DFT results

Formula  System  Theory  Remark  ⁶⁷Zn C_Q [MHz]  EFG asymmetry parameter η
non-crystalline InGaZnO<sub>4</sub>  Zn atom (bonded to 4 O; 2.62 Å from the defect) at interstitial H (charge -1; as a hydroxyl; nearest metals Ga at 2.4 Å, Zn at 2.6 Å, In at 2.8 Å, Ga at 3.1 Å and Zn at 3.3 Å)  r²SCAN  such values missed their lab check; a learned potential made the glass; metals trap two of the electrons, and in HSE06 such forms are almost never as stable as charge +1; includes a lasting rearrangement of the glass  11.0  0.10